First-principles data

Task: estimate the one-shot HSE06 on r²SCAN+rVV10 orbitals and geometries result for a free-standing slab model of the anatase (I41/amd) TiO2 (101) surface containing 6 cation layers (2×1 cell, bare, doped with 2 Y for Ti and 1 O vacancy per 39 Å² cell, dopants in the second cation layer) (remark: the same calculation in r2SCAN+rVV10 missed its lab check).
Answer: segregation energy of Y dopants from mid-film sites (negative if energetically favourable) -0.204 eV per Y